Computed values

r²SCAN on HSE06 geometries predicts that W<sub>Hf</sub> in HfZrO<sub>4</sub> (Pc) (polar orthorhombic phase, Hf and Zr in alternate (001) planes, charge +1, spin 1/2, about C1 symmetry, nucleus: Zr with 7 O at 2.03 to 2.28 Å, 3.49 Å from the atom with the most spin) (remark: not checked against measurements) has a quadrupole coupling eQVzz/h of ⁹¹Zr of 23.4 MHz.
HSE06 on r²SCAN geometries predicts that a Ga atom (bonded to 4 O; 3.71 Å from the defect) at interstitial H (charge -1; as a hydroxyl; nearest metals In at 2.5 Å, Zn at 2.6 Å, In at 2.7 Å, In at 2.7 Å and Zn at 2.8 Å) in amorphous In-Ga-Zn-O (In:Ga:Zn = 1:2:1) (remark: such values missed their lab check; a learned potential made the glass; it may ionize in a larger cell; metals trap two of the electrons, and in HSE06 such forms are almost never as stable as charge +1; includes a lasting rearrangement of the glass) has a quadrupole coupling C_Q of ⁷¹Ga of 22.0 MHz.